DFT results

r2SCAN predicts that NdTaO4 in C2/c has a heat of formation of -3.50 eV per atom.
LDA predicts that the (211) surface of C15 TaV2 in Fd-3m has a specific surface energy of 3.18 J m⁻².
r2SCAN predicts that calcium vanadium oxide (Ca2V2O7) in P21/c, monoclinic has a heat of formation of -2.97 eV per atom. In experiments on Ca2V2O7 (P-1), the formation enthalpy is -3083.4 kJ/mol (298 K).
r2SCAN predicts that VRu4Ga3 intermetallic in I4/mmm, tetragonal has a D_calc of 10.30 g/cm3, an energy relative to competing phases of 1 meV per atom, an atomisation energy per atom of 5.25 eV per atom and a DOS at E_F of 0.66 per eV per atom.
r2SCANh predicts that thallium gallium oxide (TlGa31O48) in P1, triclinic has a computed E_gap of 3.69 eV.
HSE06 predicts that CuAlTeSe in I212121 has a magnetic moment per atom of 0.00 μB per atom.
r2SCAN+rVV10 gives Hf3AlO in Cmcm a computed E_gap of 0.00 eV.
r2SCAN gives a neutral nickel vacancy defect (Vac_Ni) in Fe3Ni4 intermetallic in I4/mmm, tetragonal a M_tot(with vacancy) − M_tot(pristine) of 0.04 μB.